Calculated properties

SrMoN3 (P1) by r²SCAN -> valence-band separation E_v1 − E_v2 0.54 eV
Zr2Ni6Zn (C2/m) by r²SCAN -> number of 4d electrons per zirconium atom in filled states 3.2, mean energy of the filled zirconium 4d states measured from the Fermi level -2.61 eV, number of 3d electrons per nickel atom in filled states 8.9, mean energy of the filled nickel 3d states measured from the Fermi level -1.99 eV, number of 3d electrons per zinc atom in filled states 9.9, mean energy of the filled zinc 3d states measured from the Fermi level -7.59 eV
Sc4Rh2Ir (R-3m) by r²SCAN -> ε_1 at 633 nm -5.8, imaginary part of the dielectric function at 633 nm 17
YFe2Ga (Pmma) by r²SCAN -> ρλ product along the least favorable axis 21.4 ×10⁻¹⁶ Ω m², degree of spin polarization of the current 60 %
TlLa2NpO8 (P2/m) by r²SCAN -> calculated direct gap E_g,dir with spin-orbit coupling included 1.24 eV
Ti2GaAl3 (Cmmm) by r²SCAN -> unscreened Drude ħω_p 3.63 eV, minimum principal-axis bare plasma energy ħω_p,min 3.09 eV, lowest plasmon energy 16.45 eV, solar absorptivity of the opaque material 44 %, T_lum (film thickness 10 nm) 22 %, spectral width of the hyperbolic regime 0.00 eV
CrPd6Al (Cmmm) by r²SCAN -> number of 3d electrons per chromium atom in filled states 4.8, mean energy of the filled chromium 3d states measured from the Fermi level -1.85 eV, number of 4d electrons per palladium atom in filled states 9.3, mean energy of the filled palladium 4d states measured from the Fermi level -2.83 eV, number of 3p electrons per aluminum atom in filled states 2.0, mean energy of the filled aluminum 3p states measured from the Fermi level -3.88 eV
K5InO4 (Pmmn) by HSE06 -> calculated smallest valence-to-conduction band separation at the same k-point 3.32 eV, bandgap calculated with spin–orbit coupling (SOC) 3.24 eV